Calculated properties

Formula & Symmetry & Case & Theory & VBM depth below vacuum [eV] \\
\hline
KAsF$_6$(10-10) surface & R-3m & outermost layer F (out of 3 F), subsurface 2 F (out of 3 F) and KAs, from the bulk band edges & HSE06 hybrid DFT & 11.28 \\
Ba$_6$As$_2$PN(011) surface & P2$_1$/c & outermost layer half a plane of Ba, subsurface Ba, from the bulk band edges & HSE06 hybrid DFT & 3.02 \\
RbBa4Sb3O & I4/mcm & (112) surface, ending in half a plane of Rb2O2 over Ba, from the bulk band edges & HSE06 hybrid DFT & 2.49 \\
La2Zn2O5 & Pnma & (010) surface, ending in ZnO over O, from the bulk band edges & HSE06 hybrid DFT & 5.37 \\
Ba2La2Co4O11 & Pmmm & (001) surface, ending in 2 O over Ba, from the bulk band edges & r2SCAN meta-GGA & 2.84 \\
BiRu$_2$O$_6$(0001) surface & P-31m & outermost layer half a plane of Bi, subsurface 3 O, from the bulk band edges & HSE06 hybrid DFT & 4.42 \\
FeAs2 & Pnnm & (110) surface, ending in As over As and 2 Fe, from the bulk band edges & r2SCAN meta-GGA & 5.17 \\
Sr$_3$W$_2$O$_9$(10-2) surface & C2/c & outermost layer O, subsurface O, from the bulk band edges & HSE06 hybrid DFT & 7.80 \\
BaYAuTeSe$_2$(130) surface & Cmcm & outermost layer Au, subsurface Ba, from the bulk band edges & r²SCAN+rVV10 & 3.86 \\
Li$_2$Cu$_2$TeO$_6$(001) surface & C2/m & outermost layer half a plane of Li, subsurface 2 O, pattern: 2 of 2 that end so, from the bulk band edges & r2SCAN meta-GGA & 4.32 \\
alpha-B$_2$O$_3$(10-10) surface & P3$_1$21 & outermost layer B, subsurface O (out of BO$_2$) and O, from the bulk band edges & HSE06 hybrid DFT & 9.67 \\
Cu$_2$Al$_2$Te$_3$Se(20-1) surface & C2 & outermost layer Cu, subsurface Se, from the bulk band edges & HSE06 hybrid DFT & 5.47 \\